DFT results

PBEsol+U predicts that Cu₆S₂Se (space group I4/mmm, tetragonal) (remark: without LO-TO splitting) has a highest optical phonon frequency at Γ of 285 1/cm.
PET-MAD-S 1.6 (machine-learned potential) gives the La-Rh-Zn compound LaRh₂Zn₃ (space group P6/mmm, hexagonal) (+2% uniaxial strain along [1-100], other dimensions held) (remark: without LO-TO splitting) a highest optical phonon frequency at Γ of 228 1/cm.
DFT (PBEsol) predicts that CdSnBiSb (space group I212121) (remark: without LO-TO splitting) has a highest optical phonon frequency at Γ of 170 1/cm.
HSE06 hybrid DFT gives the V-Pd compound VPd₂ (space group Immm, orthorhombic) (-2.4% uniaxial strain along [001], other dimensions held) (remark: without LO-TO splitting) a highest optical phonon frequency at Γ of 242 1/cm.
PET-OMat-S (machine-learned potential) predicts that the Hf-Lu-Au compound HfLu₂Au (space group P4/mmm, tetragonal) (remark: without LO-TO splitting) has a highest optical phonon frequency at Γ of 105 1/cm.
HSE06 hybrid DFT predicts that Mg₂Zn₂SSe₃ (space group P3m1, trigonal) (remark: without LO-TO splitting) has a highest optical phonon frequency at Γ of 370 1/cm.
MACE-MPA-0 (machine-learned potential) gives ZrPt6Si4 (space group P-6m2) (remark: without LO-TO splitting) a highest optical phonon frequency at Γ of 405 1/cm.
PBEsol+D3(BJ) gives CsNa₂P (cesium sodium phosphide) (space group Pmmn, orthorhombic) (remark: without LO-TO splitting) a highest optical phonon frequency at Γ of 252 1/cm.
PET-OMAD-S (machine-learned potential) gives SiGe₇ (space group P4̄m2, tetragonal) (remark: without LO-TO splitting) a highest optical phonon frequency at Γ of 381 1/cm.
DFT (PBEsol) predicts that Rb2AgInF6 (space group Fm-3m) (remark: without LO-TO splitting) has a highest optical phonon frequency at Γ of 491 1/cm.
DFT (PBEsol) gives the Ta-Ni-Al compound Ta₂NiAl₃ (space group P6₃/mmc, hexagonal) (remark: without LO-TO splitting) a highest optical phonon frequency at Γ of 552 1/cm.
HISS predicts that ScMnAsO (space group P4/nmm, tetragonal) (+1% biaxial strain in the (001) plane) (remark: without LO-TO splitting) has a highest optical phonon frequency at Γ of 489 1/cm.
r2SCAN+D3(BJ) predicts that Gd₂In₂Se₅S (space group Cm, monoclinic) (remark: without LO-TO splitting) has a highest optical phonon frequency at Γ of 280 1/cm.
HSEsol predicts that SrCaMgGa (space group F-43m) (remark: without LO-TO splitting) has a highest optical phonon frequency at Γ of 192 1/cm.
MACE-MPA-0 (machine-learned potential) gives the Rh-Fe compound Rh₄Fe (space group I4/m, tetragonal) (remark: not the ground state; without LO-TO splitting) a highest optical phonon frequency at Γ of 199 1/cm.
HSE06 hybrid DFT predicts that 2H-Au (-0.5% uniaxial strain along [11-20]) (remark: doubtful: the k-mesh, or the interpolation on it, may be too coarse; without LO-TO splitting) has a highest optical phonon frequency at Γ of 143 1/cm.
DFT (PBEsol) gives weberite-type La3TaO7 (space group Cmcm) (-1% uniaxial strain along [010]) (remark: without LO-TO splitting) a highest optical phonon frequency at Γ of 838 1/cm.
r2SCAN+D3(BJ) predicts that HgB2C8N8 (space group P-3m1) (-3% biaxial strain in the (0001) plane) (remark: without LO-TO splitting) has a highest optical phonon frequency at Γ of 2348 1/cm.
r2SCAN meta-GGA gives CdSnP₂ chalcopyrite (remark: without LO-TO splitting) a highest optical phonon frequency at Γ of 345 1/cm.
r2SCAN meta-GGA gives TiCoGe (titanium cobalt germanide) (space group P6̄2m, hexagonal) (+1.2% biaxial strain in the (0001) plane) (remark: doubtful; without LO-TO splitting) a highest optical phonon frequency at Γ of 312 1/cm.
PET-OMat-S+D3(BJ) (machine-learned potential) gives Rb₂Na₂MgZn₃As₄ (space group Fmm2, orthorhombic) (at 1.5 GPa) (remark: without LO-TO splitting) a highest optical phonon frequency at Γ of 312 1/cm.
PET-OMat-S (machine-learned potential) predicts that Cd₃FeCu₂O₆ (cadmium iron copper oxide) (space group C2/m, monoclinic) (remark: without LO-TO splitting) has a highest optical phonon frequency at Γ of 561 1/cm.
PET-OMAD-S (machine-learned potential) gives LaPtGaN (lanthanum platinum gallium nitride) (space group P4/nmm, tetragonal) (remark: without LO-TO splitting) a highest optical phonon frequency at Γ of 632 1/cm.
HSE06 hybrid DFT gives Fr₂Tl₂I₃Br (space group Pm, monoclinic) (remark: without LO-TO splitting) a highest optical phonon frequency at Γ of 69 1/cm.
PBEsol+D3 gives Zn₂OCl₂ (space group P3̄m1, trigonal) (remark: without LO-TO splitting) a highest optical phonon frequency at Γ of 402 1/cm.
r2SCAN meta-GGA predicts that MgGa2S4 (space group P-42m) (remark: without LO-TO splitting) has a highest optical phonon frequency at Γ of 358 1/cm.
HSE06 hybrid DFT predicts that MgAg₂SnSe₄ (magnesium silver tin selenide) (space group I4̄2m, tetragonal) (+0.5% biaxial strain in the (100) plane) (remark: without LO-TO splitting) has a highest optical phonon frequency at Γ of 279 1/cm.
r2SCAN meta-GGA gives the V-Pd-Zn compound VPd₂Zn (space group P4/mmm, tetragonal) (on the lattice of VNi2Zn) (remark: without LO-TO splitting) a highest optical phonon frequency at Γ of 370 1/cm.
HSE06 hybrid DFT gives the Ta-Mn-Ru compound TaMn₄Ru (space group F4̄3m, cubic) (remark: without LO-TO splitting) a highest optical phonon frequency at Γ of 380 1/cm.
r2SCAN meta-GGA gives Nb11Os (space group Immm) (at 12 GPa) (remark: without LO-TO splitting) a highest optical phonon frequency at Γ of 260 1/cm.
DFT (PBEsol) predicts that Cs₂MoO₂S₂ (space group C2/c, monoclinic) (remark: without LO-TO splitting) has a highest optical phonon frequency at Γ of 870 1/cm.
r2SCAN meta-GGA predicts that the Ti-Co compound Ti₂Co (space group I4/mmm, tetragonal) (at 8 GPa) (remark: without LO-TO splitting) has a highest optical phonon frequency at Γ of 365 1/cm.